DFT results

Crystal	Symmetry	System	Functional	Remark	Result
Y8AsP3Te4	R-3m	Lu substituting for Y (next to 1 As, 2 P and 3 Te), 1 in 16	HSE06	-	density of states within about 0.4 eV of the Fermi energy 0.302 states/eV per atom
Cd2STe	P3m1	neutral Te interstitial, 36-atom cell	HSE06	-	maximum change in position of a host atom 1.531 Å
Cs2Al2P2S	C2/m	(010) surface, 9.9 Å film	r²SCAN	-	ionization energy 3.77 eV
wolframite-type nickel(II) molybdate	P2/c	chromium substituting for nickel, 1-in-4 replacement	mTASK	not the ground state; doubtful: the moment doesn't fit the electron count, so bands are partly filled on this k-mesh	total spin magnetic moment of the cell 8.687 μ_B; largest on-site spin moment 3.139 μ_B
SrCaTi2O6	I-42m	-	HSEsol	-	calculated width of the largest electronic gap close to E_F 3.554 eV; calculated highest occupied to lowest unoccupied eigenvalue gap 3.554 eV
ordered Ge0.75Si0.25	Pmc21	gallium substituting for germanium (site 3 of 3), 1-in-24 replacement	r²SCAN	-	calculated width of the largest electronic gap close to E_F 0.314 eV; calculated highest occupied to lowest unoccupied eigenvalue gap 0.000 eV
NdNi2Sb2	P4/nmm	-	GGA-PBEsol	-	volume 19.2 Å³ per atom
Cs3Au2Br	P4/mmm	(110) facet, 11.9 Å thin film	GGA-PBEsol	-	surface formation energy 0.16 J/m²
WMo2Co2	I4mm	(110) facet, 4.4 Å thin film	EAM (force field)	-	surface formation energy 2.14 J/m²
ordered Zr0.5Ti1.5Ge	I4mm	(100) facet, 5.6 Å thin film	HSE06	-	vacuum work function 3.72 eV
SnGe5Se3Te3	Cm	indium substituting for germanium (site 2 of 5), doped with 6.67% indium	r²SCAN	-	calculated width of the largest electronic gap close to E_F 0.264 eV; calculated highest occupied to lowest unoccupied eigenvalue gap 0.000 eV
beta-gadolinium molybdate	P-421m	sulfur substituting for oxygen (site 3 of 4), 1-in-24 replacement	GGA-PBEsol	-	substitution energy 2.82 eV
Cu2ZnAlTe4	Fmm2	-	GGA-PBEsol	-	density of states within about 0.4 eV of the Fermi energy 0.430 states/eV per atom
Sn3Ge2	Imma	-	PET-OMAD-S (machine-learned potential)	-	bulk modulus B_0 46 GPa
ordered InAs0.8Sb0.2	Imm2	(100) facet, 8.7 Å thin film	r²SCAN	-	mean nearest-neighbor separation 2.647 Å; film thickness (nucleus to nucleus) 7.613 Å; shortest interatomic distance 2.617 Å
Ta4CoP	I422	neutral cobalt antisite on the phosphorus site, 24 atoms per supercell	PBEsol+DMFT	-	largest paramagnetic-state d-shell local moment at long times 0.110 μ_B; maximum short-time (τ = 0) d-shell moment 1.461 μ_B